crystal, case, functional, remark, result
Ruddlesden-Popper Sr4Hf3O10, "(001) film at +2% biaxial strain, space group P21/c, the ideal Ruddlesden-Popper cell's axes a ≤ b", DFT-PBEsol, not checked against measurements; the Ruddlesden-Popper cell can't hold tilts that may lower it, lattice parameter a 4.160 Å; lattice parameter b 4.160 Å; lattice constant c 28.471 Å; V_cell/Z 246.41 Å3; mean interoctahedral B–X–B bond angle 159.3 deg; maximum angular distortion of the unit cell from 90° 0.3 deg
perovskite PbTiO3, "(111) film at +2% biaxial strain, space group Cm, pseudocubic axes a ≤ b ≤ c", DFT (LDA), not checked against measurements, lattice parameter a 3.932 Å; lattice parameter b 3.932 Å; lattice constant c 3.991 Å; V_cell/Z 61.65 Å3; mean interoctahedral B–X–B bond angle 167.8 deg; maximum angular distortion of the unit cell from 90° 2.0 deg
rutile cell of 8 TiO2 formula units with 2 Ti replaced with Y and 1 O atom removed, "lowest arrangement found, (101) film clamped to the lattice of RuO2, space group P1, the ideal rutile cell's axes", DFT (LDA), not checked against measurements; the rutile cell is partly reconstructed; the film keeps a shear from its dopants' order, lattice parameter a 4.596 Å; lattice parameter b 4.438 Å; lattice constant c 3.182 Å
zinc blende ZnO with Si on 2.08% of the cation sites and compensating vacancies on 2.08% of the cation sites, "stress-free, one quasi-random Zn46SiO48 cell", DFT-PBEsol, not checked against measurements, lattice parameter a 4.542 Å
ZB GaN containing 25% magnesium and 8.33% tungsten (cation basis), "stress-free, one quasi-random Ga32Mg12W4N48 cell", DFT (LDA), not checked against measurements, lattice parameter a 4.533 Å
polar orthorhombic (Pca21) ZrO2 with Pr on 12.5% of the cation sites and compensating vacancies on 3.12% of the O sites, "stress-free, one quasi-random Zr28Pr4O62 cell", DFT-PBEsol, not checked against measurements; the polar phase is strongly distorted, lattice parameter a 5.245 Å; lattice constant b 5.122 Å; c 5.167 Å
"layered hexagonal GaN doped with 33.3 cat% Lu, held flat", "clamped to the wurtzite phase's (0001) plane at -3% biaxial strain, one quasi-random Ga32Lu16N48 cell", DFT (LDA), not checked against measurements, lattice parameter a 3.227 Å; c 5.775 Å
"layered hexagonal GaN alloyed with Li and Ti (12.5% and 25% of the cation sublattice, respectively), flat layers imposed", "stress-free, one quasi-random Ga30Ti12Li6N48 cell", DFT-PBEsol, not checked against measurements, lattice parameter a 3.370 Å; c 4.485 Å
"layered hexagonal Al0.67Sc0.33N alloyed with Ca and Hf (8.33% and 8.33% of the cation sublattice, respectively), flat layers imposed", "stress-free, one quasi-random Al24Sc16Hf4Ca4N48 cell", r2SCAN+rVV10, not checked against measurements, lattice parameter a 3.522 Å; c 4.400 Å
wurtzite GaN with 4.17% Be and 4.17% Hf on the cation sublattice, "stress-free, one quasi-random Ga44Be2Hf2N48 cell", r2SCAN+rVV10, not checked against measurements, lattice parameter a 3.179 Å; c 5.163 Å
polar orthorhombic (Pca21) HfO2 with La on 6.25% of the cation sites and compensating vacancies on 1.56% of the O sites, "(001) film at 0% biaxial strain, one quasi-random Hf30La2O63 cell", DFT-r2SCAN, not checked against measurements, lattice parameter a 5.281 Å; lattice constant b 5.057 Å; c 5.107 Å
ZB GaN containing 12.5% zinc and 12.5% tin (cation basis), "stress-free, one quasi-random Ga36Zn6Sn6N48 cell", DFT-PBEsol, not checked against measurements, lattice parameter a 4.563 Å